Within DFT-r2SCAN, a-Co0.65Fe0.14B0.11Hf0.1 (remark: a learned potential made the glass) is found to have a density of 9.458 g/cm³, a mean coordination of 12.2, a mean bond length of 2.531 Å and a formation energy of -0.0268 eV/atom.
amorphous Sn54In46 oxide was studied in r²SCAN+rVV10 (remark: a learned potential made the glass), where its density equals 6.728 g/cm³, its Young's modulus equals 119 GPa, its mean coordination of the cations equals 5.81, its mean bond length equals 2.112 Å and its formation energy equals -1.78 eV/atom.
non-crystalline aluminum hafnium oxynitride (Al0.54Hf0.46O1.323N0.271) was studied in r²SCAN+rVV10 (remark: a learned potential made the glass), where its density equals 6.597 g/cm³, its Young's modulus equals 160 GPa, its mean coordination of the cations equals 5.19, its mean bond length equals 1.979 Å and its formation energy equals -3.09 eV/atom.
Within a learned potential, non-crystalline Te0.566Ge0.18As0.13Se0.124 is found to have a density of 5.098 g/cm³, a number density of 29.29 atoms/nm³ and a mean coordination of 2.587.
Within r²SCAN+rVV10, amorphous La52Nb33Al15 oxide (remark: a learned potential made the glass) is found to have a density of 5.440 g/cm³, a Young's modulus of 85.1 GPa, a mean coordination of the cations of 6.33, a mean bond length of 2.267 Å and a formation energy of -3.42 eV/atom.
Within r²SCAN+rVV10, non-crystalline Te0.77Ge0.18Ga0.05 (remark: a learned potential made the glass) is found to have a density of 5.495 g/cm³, a Young's modulus of 20.8 GPa, a mean coordination of 2.61, a mean bond length of 2.708 Å and a formation energy of 0.0293 eV/atom.
Within r²SCAN+rVV10, amorphous Zr62Hf20Si18 oxide (remark: a learned potential made the glass) is found to have a density of 5.758 g/cm³, a Young's modulus of 132 GPa, a mean coordination of the cations of 5.92, a mean bond length of 2.065 Å and a formation energy of -3.53 eV/atom.
non-crystalline S0.46Te0.34Ge0.2 was studied in r²SCAN+rVV10 (remark: a learned potential made the glass), where its density equals 3.936 g/cm³, its Young's modulus equals 17.6 GPa, its mean coordination equals 2.44, its mean bond length equals 2.396 Å and its formation energy equals -0.126 eV/atom.
non-crystalline Ta0.43Zr0.43Y0.14Ox was studied in r²SCAN+rVV10 (remark: a learned potential made the glass), where its density equals 6.642 g/cm³, its Young's modulus equals 115 GPa, its mean coordination of the cations equals 6.22, its mean bond length equals 2.097 Å and its formation energy equals -3.40 eV/atom.
non-crystalline silicon boron oxynitride (Si0.51B0.49O1.029N0.484) was studied in r²SCAN+rVV10 (remark: a learned potential made the glass), where its density equals 2.284 g/cm³, its Young's modulus equals 92.3 GPa, its mean coordination of the cations equals 3.47, its mean bond length equals 1.558 Å and its formation energy equals -2.12 eV/atom.
non-crystalline silicon lanthanum aluminum oxynitride (Si0.52La0.35Al0.13O0.936N0.55) was studied in r²SCAN+rVV10 (remark: a learned potential made the glass), where its density equals 4.330 g/cm³, its Young's modulus equals 102 GPa, its mean coordination of the cations equals 5.01, its mean bond length equals 2.110 Å and its formation energy equals -2.57 eV/atom.
non-crystalline lanthanum silicon zirconium oxynitride (La0.55Si0.24Zr0.21O0.792N0.622) was studied in r²SCAN+rVV10 (remark: a learned potential made the glass), where its density equals 5.605 g/cm³, its Young's modulus equals 97.8 GPa, its mean coordination of the cations equals 5.79, its mean bond length equals 2.318 Å and its formation energy equals -2.65 eV/atom.